Simulation summary

compound; case; method; result
product complex of the gas-phase protolysis Ru(dmpd)2 + CH3OH → Ru(CH3O)(dmpd) + Hdmpd; "singlet; Hdmpd: 2,4-dimethyl-1,3-pentadiene, dmpd: 2,4-dimethylpentadienyl"; ωB97X-D3(BJ); "H–C distance (bond formed in the reaction) 1.10 Å; H-C Mayer bond order (bond formed by the reaction) 0.93"
gas-phase silylation MoHCp(CO)3 + SiH4 → MoH(SiH3)(CO)3 + CpH; -; ωB97X-D3(BJ); "length of the newly formed H–C bond in the second product 1.11 Å; MBO of the newly formed H–C bond in product 2 0.92"
product complex of the gas-phase silylation Ru(CH2CHCH2)2(cod) + SiH4 → Ru(CH2CHCH2)(SiH3)(cod) + CH3CHCH2; "singlet; cod: 1,5-cyclooctadiene"; ωB97X-D3(BJ); "H–C distance (bond formed in the reaction) 1.10 Å; H-C Mayer bond order (bond formed by the reaction) 0.95"
saddle point for the gas-phase Sn(CH3)4 + PH3 → Sn(CH3)3(PH2) + CH4 protonolysis reaction; on the singlet surface; ωB97X-D3(BJ); "H-C distance (forming bond) 1.35 Å; BO_Mayer(H–C) of the forming bond 0.43"
the transition state of the gas-phase protolysis MnCp2 + HCOOH → Mn(HCOO)Cp + CpH; sextet path; ωB97X-D3(BJ); "H-C distance (forming bond) 1.37 Å; BO_Mayer(H–C) of the forming bond 0.47"
product complex of the gas-phase protolysis InCp + HI → InI + CpH; spin singlet; ωB97X-D3(BJ); "H–C distance (bond formed in the reaction) 1.10 Å; H-C Mayer bond order (bond formed by the reaction) 0.92"
product complex of the gas-phase protolysis Rh(EtCp)(CO)2 + HBr → RhBr(CO)2 + EtCpH; "singlet; EtCpH: 1-ethylcyclopentadiene"; ωB97X-D3(BJ); "H–C distance (bond formed in the reaction) 1.10 Å; H-C Mayer bond order (bond formed by the reaction) 0.92"
product complex of the gas-phase protolysis Ni(EtCp)2 + HI → Ni(EtCp)I + EtCpH; "triplet; EtCpH: 1-ethylcyclopentadiene"; ωB97X-D3(BJ); "H–C distance (bond formed in the reaction) 1.10 Å; H-C Mayer bond order (bond formed by the reaction) 0.91"
entrance-channel complex of the gas-phase In(CH3)(NH2)2 + NH3 → In(NH2)3 + CH4 protolysis; spin singlet; ωB97X-D3(BJ); "H–C distance (bond formed in the reaction) 3.71 Å; H-C Mayer bond order (bond formed by the reaction) 0.00"
the transition state of the gas-phase protolysis SiCl(CH3)(NH2)2 + NH3 → SiCl(NH2)3 + CH4; singlet path; ωB97X-D3(BJ); "H-C distance (forming bond) 1.47 Å; BO_Mayer(H–C) of the forming bond 0.39"
saddle point for the gas-phase Sn(CH3)I3 + HI → SnI4 + CH4 protonolysis reaction; on the singlet surface; ωB97X-D3(BJ); "H-C distance (forming bond) 1.39 Å; BO_Mayer(H–C) of the forming bond 0.36"
transition state of the gas-phase protolysis Ir(EtCp)(CO)2 + CH3OH → Ir(CH3O)(CO)2 + EtCpH; "singlet path; EtCpH: 1-ethylcyclopentadiene"; ωB97X-D3(BJ); "H-C distance (forming bond) 1.28 Å; BO_Mayer(H–C) of the forming bond 0.59"
the transition state of the gas-phase protolysis SiHCl2CH3 + HCl → SiHCl3 + CH4; singlet path; ωB97X-D3(BJ); "H-C distance (forming bond) 1.25 Å; BO_Mayer(H–C) of the forming bond 0.48"
transition state of the gas-phase protolysis NiCp2 + CH3SH → Ni(CH3S)Cp + CpH; along the triplet reaction coordinate; ωB97X-D3(BJ); "H-C distance (forming bond) 1.34 Å; BO_Mayer(H–C) of the forming bond 0.48"